## HfNbO₄ in P2₁/c, No. 14
r²SCAN results
remark: the magnetic order is undecided
maximum local magnetic moment: 0.46 μ_B
saturation magnetic polarisation Js: 0.00 T
absolute DOS spin polarization at EF: 0.00 %
energy advantage of parallel spin alignment over the best alternative arrangement: -7 meV per magnetic atom

## AlB₂GaO₆ in R3̄, No. 148, F_O
the study of a defect in DD-RSH-CAM (with r²SCAN's lattice and size correction) results
donor level below the CBM (DD-RSH-CAM): 1.74 eV
defect acceptor level above the VBM (DD-RSH-CAM): 7.37 eV
deepest defect level from the nearest band edge (DD-RSH-CAM): 1.74 eV

## Hf₂Mg₃N₈Ta₂ in C2/m, No. 12
HSE06 results
E_form: -1.28 eV per atom

## O₁₂Pr₂Te₃ in P3̄m1, No. 164
HSE06 results
remark: 4f levels left out
calculated VBM–CBM gap: 4.06 eV

## AlSiY₂ in P2₁/m, No. 11
PBEsol results
bulk modulus K: 80 GPa

## In₂NiPt₂TeZr₃ in Imm2, No. 44
PBEsol results
magnetic moment per atom: 0.00 μ_B/atom

## Y2ScN3 in P-3m1
r²SCAN results
E_form: -1.98 eV per atom

## BiLaO₄ in P2₁/c, No. 14
r²SCAN results
G: 55 GPa
tensile modulus: 143 GPa

## Al₂CaMgS₃Te₂ in P3m1, No. 156
r²SCAN+rVV10 results
average volume per atom: 25.4 Å^3/atom

## omeiite (As₂Os), (101) face
r²SCAN results
surface energy γ: 1.50 J/m2

## Al₂CaNi₃ in P4/nmm, No. 129
r²SCAN results
E_form: -0.37 eV per atom

## Ba₆CsHfO₁₈Ru₄ in P3m1, No. 156
r²SCAN+rVV10 results
maximum local magnetic moment: 1.44 μ_B
saturation magnetic polarisation Js: 0.00 T
energy advantage of parallel spin alignment over the best alternative arrangement: -52 meV per magnetic atom

## Al₆Ca₂O₁₁ in Pnnm, No. 58
DD-r²SCANH results
calculated VBM–CBM gap: 8.00 eV

## BeHgTe₄Zn₂ in I4̄2m, No. 121
r²SCAN results
calculated VBM–CBM gap: 1.52 eV

## B₄Be₂Ir₆NaSr₂ in Fddd, No. 70
r²SCAN results
bulk modulus K: 148 GPa

## CrLiO₄Si in Cmcm, No. 63
r²SCAN+U results
mass density: 3.79 g/cm³
ΔE vs. competing phases: 37 meV per atom